Simulation summary

hydroxylated monoclinic ZrO2 (-111) facet with 4.5 μ-OH groups per nm², surface O atom (bonded to 2 H and Zr; donating an H bond to S; 0.5 Å above the adsorbate-free surface's top heavy atom) beside reacted MeSH (split into CH3S (on Zr) and H (on O)), coverage 0.75 per nm² by r2SCAN ΔSCF on r2SCAN+rVV10 geometries (remark: its lab check passed, but had no case like this; other products may be lower) => oxygen 1s ionisation energy referred to the adsorbate-free surface's vacuum level after calibration against a single measured line 537.84 eV, binding energy offset of the oxygen 1s photoemission peak from the substrate's own peak 3.18 eV, initial-state O 1s chemical shift referenced to the substrate signal 1.60 eV, relaxation contribution to the O 1s chemical shift with respect to the substrate peak 1.58 eV
hydroxylated w-ZnO(0001) with a bridging OH coverage of 5.6 nm⁻², surface O atom (bonded to H and 2 Zn; donating an H bond to F; 0.2 Å above the adsorbate-free surface's top heavy atom) beside reacted HF (split into F (on Zn) and H (on O)), coverage 0.92 per nm² by r2SCAN ΔSCF on r2SCAN+rVV10 geometries (remark: its lab check passed, but had no case like this; the slab has an unscreened polarization field; the slab's own field lowers the top's lines by roughly 0.2 eV against the substrate's; other products may be lower) => oxygen 1s ionisation energy referred to the adsorbate-free surface's vacuum level after calibration against a single measured line 533.60 eV, binding energy offset of the oxygen 1s photoemission peak from the substrate's own peak 0.32 eV, initial-state O 1s chemical shift referenced to the substrate signal -0.66 eV
hydroxylated α-Al2O3(1-102) surface with 4.1 terminal and 4.1 bridging OH groups per nm², surface O atom (bonded to 4 Al; 3.5 Å below the surface's top heavy atom; O-Al 1.83 to 2.13 Å; one of 5 alike) by PBEsol ΔSCF on r2SCAN+rVV10 geometries => oxygen 1s ionisation energy referred to the vacuum level and calibrated against one measured line 535.61 eV, binding energy offset of the oxygen 1s photoemission peak from the substrate's own peak -0.26 eV
amorphous InGaZnO4 surface with OH at an areal density of 6.9 nm⁻², surface O atom (bonded to Zn and Ga, and to Si of the adsorbate; 0.5 Å below the adsorbate-free surface's top heavy atom) beside reacted trisilylamine (split into H8NSi3 (on O) and H (on Ga)), coverage 0.86 per nm² by PBEsol ΔSCF on r2SCAN+rVV10 geometries (remark: its lab check passed, but had no case like this; one small patch, and a learned potential made the glass; the surface is metastable, as it has a lower form; other products may be lower) => oxygen 1s ionisation energy referred to the adsorbate-free surface's vacuum level after calibration against a single measured line 536.13 eV, binding energy offset of the oxygen 1s photoemission peak from the substrate's own peak 1.48 eV
O-terminated TiN(111) (1 ML of O on the sites of the next N layer, with H on one third of the O atoms), surface O atom (bonded to 3 Ti; accepting an H bond from N; 0.1 Å below the adsorbate-free surface's top heavy atom) beside reacted SiMe2(NMe2)2 (turned into C6H19N2Si (with H from the slab, with no bond to the surface)), coverage 1.08 per nm² by RPBE ΔSCF on r2SCAN+rVV10 geometries (remark: its lab check passed, but had no case like this; an idealized termination; other products may be lower; the hole is probably overscreened in this small cell) => E_B(O 1s) (E_F = 0, calibrated to one experimental line) 530.32 eV
O-covered Ir(111) (0.25 ML, fcc sites, 2×2), surface O atom (bonded to Ir, and to C of the adsorbate; 0.8 Å above the adsorbate-free surface's top heavy atom) beside intact adsorbed benzene, coverage 0.98 per nm² by RPBE ΔSCF on r2SCAN+rVV10 geometries (remark: its lab check passed, but had no case like this; a bond of the surface opens) => E_B(O 1s) (E_F = 0, calibrated to one experimental line) 529.71 eV
bare monoclinic HfO2(001), O atom (bonded to C, and to Hf of the surface; accepting an H bond from O) of intact adsorbed acetylacetone (enol), coverage 0.95 per nm² by HSE06 ΔSCF on r2SCAN+rVV10 geometries (remark: its lab check passed, but had no case like this; the surface is metastable, as it has a lower form; at best metastable, as a reacted form is lower; a bond of the surface opens) => oxygen 1s ionisation energy referred to the adsorbate-free surface's vacuum level after calibration against a single measured line 537.37 eV, binding energy offset of the oxygen 1s photoemission peak from the substrate's own peak 1.32 eV
amorphous SiO2 with 2.1 OSiMe3 and 2.1 OH per nm², O atom (in CH2O2; bonded to H and C; donating an H bond to O) of reacted HCOOH (turned into C2H5O2 (with CH3 from the slab, on Si)), coverage 0.69 per nm² by PBEsol ΔSCF on r2SCAN+rVV10 geometries (remark: its lab check passed, but had no case like this; one small patch, and a learned potential made the glass; the surface is metastable, as it has a lower form; other products may be lower) => oxygen 1s ionisation energy referred to the adsorbate-free surface's vacuum level after calibration against a single measured line 537.38 eV, binding energy offset of the oxygen 1s photoemission peak from the substrate's own peak -0.16 eV